DFT results

## KHgAs (space group P63mc)
PET-OMat-S (machine-learned potential) results
formation energy from the elements: -0.29 eV per atom

## GaAlNAs (space group #156), +3% uniaxial deformation along [1$\bar{1}$00]
PBEsol results
density of states within about 0.2 eV of the Fermi energy: 0.133 states/eV per atom
σ (uniaxial, tension positive): 2.037 GPa